Simulation summary

indium vanadate-III by B3LYP -> enthalpy of formation -2.27 eV/atom
orthorhombic sodium tetrafluoroborate by MACE-MPA-0 (a learned potential that was trained on PBE), at its own relaxed structure and not DFT's -> enthalpy of formation -2.93 eV/atom [measured: formation enthalpy -3.1865 eV/atom (298 K)]
Zn₃As₂ (zinc arsenide) in P4₂/nmc, no. 137 by B3LYP -> enthalpy of formation -0.28 eV/atom [measured: formation enthalpy -136 kJ/mol]
B19 TiPd by PET-OMATPES (a learned potential that was trained on r2SCAN), at its own relaxed structure and not DFT's -> enthalpy of formation -0.56 eV/atom